Simulation summary

According to r²SCAN-D4/SMD//B3LYP-D4 with 12 explicit outer waters, the aqueous equilibrium [Ti(H3SiO4)(OH)5]²⁻ + H4SiO4 ⇌ [TiO(H3SiO4)2(OH)2]²⁻ + 2 H2O (ligand, in any protonation state: silicate) (remark: not checked against measurements, and ωB97M-V/SMD's mean absolute error on binding constants is 2.5 log units) has a logarithm of the equilibrium constant (log_10 K) at 25 °C of -1.1.
At the LC-ωPBE-D3(BJ)/SMD//B3LYP-D4 with no outer waters level, the aqueous equilibrium [Hf(OH)6]²⁻ + C6H5NO2 ⇌ [Hf(C6H4NO2)(OH)5]²⁻ + H2O (ligand, in any protonation state: picolinate) (remark: not checked against measurements, and ωB97M-V/SMD's mean absolute error on binding constants is 9.3 log units) shows a logarithm of the equilibrium constant (log_10 K) at 25 °C of 5.5.
According to ωB97M-V/C-PCM//B3LYP-D4 with no outer waters, the binding of neutral C5H2F6O2 to [Hf(OH)4(H2O)2] in water yielding [Hf(C5HF6O2)(OH)3(H2O)] and 2 H2O (ligand, in any protonation state: hexafluoroacetylacetonate) (remark: not checked against measurements, and ωB97M-V/SMD's mean absolute error on binding constants is 9.3 log units) has a logarithm of the equilibrium constant (log_10 K) at 25 °C of 10.4.
According to ωB97M-V/SMD//B3LYP-D4 with 12 explicit outer waters, the reaction [Zr(OH)2(H2O)6]²⁺ + C3H4O4 ⇌ [Zr(C3H3O4)(OH)(H2O)4]²⁺ + 3 H2O in aqueous solution (ligand, in any protonation state: malonate) (remark: not checked against measurements, and ωB97M-V/SMD's mean absolute error on binding constants is 2.5 log units) has a logarithm of the equilibrium constant (log_10 K) at 25 °C of 2.8 and a ΔrG⦵(25 °C) of -16.0 kJ mol⁻¹.
At the PBE0-D3(BJ)/SMD//B3LYP-D4 with 12 explicit outer waters level, the reaction [TiO(H2O)5]²⁺ + C2H6O2 ⇌ [TiO(C2H6O2)(H2O)3]²⁺ + 2 H2O in aqueous solution (ligand, in any protonation state: ethylene glycol) (remark: not checked against measurements, and ωB97M-V/SMD's mean absolute error on binding constants is 2.5 log units) shows a logarithm of the equilibrium constant (log_10 K) at 25 °C of 2.9.
At the ωB97M-V/C-PCM//B3LYP-D4 with no outer waters level, [TiO(H2O)5]^2+ + C9H7NO <=> [TiO(C9H7NO)(H2O)4]^2+ + H2O (aqueous) (ligand, in any protonation state: 8-hydroxyquinolinate) (remark: not checked against measurements, and ωB97M-V/SMD's mean absolute error on binding constants is 9.3 log units) shows a logarithm of the equilibrium constant (log_10 K) at 25 °C of 4.9.
According to PBE0-D3(BJ)/SMD//B3LYP-D4 with 12 explicit outer waters, the aqueous equilibrium [Sn(C3H2O4)(OH)2(H2O)2] + C3H4O4 ⇌ [Sn(C3H2O4)2(H2O)2] + 2 H2O (ligand, in any protonation state: malonate) (remark: not checked against measurements, and ωB97M-V/SMD's mean absolute error on binding constants is 2.5 log units) has a logarithm of the equilibrium constant (log_10 K) at 25 °C of 2.5.
At the r²SCAN-D4/SMD//B3LYP-D4 with no outer waters level, the aqueous equilibrium [TaO(OH)3(H2O)2] + C5H9NO4 ⇌ [Ta(C5H8NO4)(OH)4(H2O)] + H2O (ligand, in any protonation state: L-glutamate) (remark: not checked against measurements, and ωB97M-V/SMD's mean absolute error on binding constants is 9.3 log units) shows a logarithm of the equilibrium constant (log_10 K) at 25 °C of 3.8.
According to LC-ωPBE-D3(BJ)/SMD//B3LYP-D4 with no outer waters, aqueous [TeO(C2O4)(OH)3]⁻ + C2H2O4 ⇌ [TeO(C2HO4)2(OH)3]⁻ (ligand, in any protonation state: oxalate) (remark: not checked against measurements, and ωB97M-V/SMD's mean absolute error on binding constants is 9.3 log units) has a logarithm of the equilibrium constant (log_10 K) at 25 °C of -9.5.
At the r²SCAN-D4/SMD//B3LYP-D4 with 12 explicit outer waters level, the equilibrium [Ta(HPO4)(OH)4(H2O)]⁻ + H3PO4 ⇌ [Ta(HPO4)(H2PO4)(OH)3]⁻ + 2 H2O in aqueous solution (ligand, in any protonation state: phosphate) (remark: not checked against measurements, and ωB97M-V/SMD's mean absolute error on binding constants is 2.5 log units) shows a logarithm of the equilibrium constant (log_10 K) at 25 °C of 3.7.